Ti4CoRh (P4/mmm) by r2SCAN meta-GGA -> small-sphere absorption in water over the 400–700 nm range 12 μm²/μm³, small-sphere absorption in water over the 700–1350 nm range 4.0 μm²/μm³